First-principles data

TiVW in Imma, orthorhombic
functional: r²SCAN
ω$_{p}$: 4.04 eV
RMS Fermi velocity: 2.51 ×10⁵ m/s
λ × ρ$_{0}$: 8.94 ×10⁻¹⁶ Ω m²
smallest intraband plasma frequency: 3.66 eV
ω$_{p}$,max: 4.64 eV
product of bulk resistivity and mean free path (ρ$_{0λ}$) along the optimal axis: 7.42 ×10⁻¹⁶ Ω m²

Ta$_{4}$Nb$_{2}$W$_{5}$ in P$\bar{1}$, triclinic
functional: r²SCAN
Bader partial charge averaged over Ta sites: 0.35 e
Bader partial charge averaged over Nb sites: 0.51 e
Bader partial charge averaged over W sites: -0.48 e